* free-standing (110) slab of tetragonal (P42/nmc) ZrO2 with 7 cation layers, indices based on a 3.6 × 3.6 × 5.2 Å unit cell, bare surfaces: r²SCAN+rVV10 (remark: not checked against measurements; it may have no barrier to the lower form; only metastable) tensile surface stress along the 5.08 Å in-plane lattice vector (compression negative) 4.13 N/m, transverse surface stress (90° to the 5.08 Å cell axis, tensile > 0) 7.39 N/m, magnitude of the surface stress f_xy (x along the 5.08 Å cell edge) 6.00 N/m